Simulation summary

formula	symmetry	method	mass per unit volume [g/cm³]	energy relative to the most stable decomposition products [meV per atom]	energy of cohesion [eV per atom]
Ti2SnO6	C2/c	r²SCAN	5.15	20	6.12